We ran PBE0-D3(BJ)/SMD//B3LYP-D4 on the Si(OH)3–SbH2 cluster model of Sb-doped silicon with its Si–Sb bond cleaved by HF2⁻ in aqueous solution (3 additional explicit H₂O, etchant at 1 mol L⁻¹, associative reaction path) (remark: this method missed its lab check; in ωB97M-V/SMD it lies below a neighboring minimum, so is no barrier from that side) and found that its ΔG(isolated reactants → transition state 2) for cleavage of the Si–Sb bond at 25 °C is 28.7 kJ mol⁻¹.